Simulation summary

Sc2NbVSi2 [P-4m2] was studied in PBEsol+SOC (remark: doubtful: it includes the strain energy of another functional's geometry), where its mixing energy relative to ScNbSi and ScVSi in the P4/nmm structure equals 0.451 meV per atom.